First-principles data

| formula | case | theory | remark | core-level O 1s binding-energy shift (relative to its element's mean in the defect-free film) [eV] |
|---|---|---|---|---|
| InGaZnO4 in a low-density amorphous state at 4.75 g/cm³ | O atom (of a hydroxyl; neighbours Zn at 2.12 Å (which has 3 O), In at 2.18 Å (5 O), In at 2.32 Å (5 O); H at 0.967 Å; 0.97 Å from the defect) at interstitial H (charge -1; as a hydroxyl; nearest metals In at 2.5 Å, Zn at 2.6 Å, In at 2.8 Å, Zn at 2.8 Å and Zn at 2.8 Å) | r2SCAN ΔSCF | a learned potential made the glass; metals trap two of the electrons, and in HSE06 such forms are almost never as stable as charge +1; includes a lasting rearrangement of the glass; without the cell's charged background, about 0.2 eV higher per unit of positive charge | 1.45 |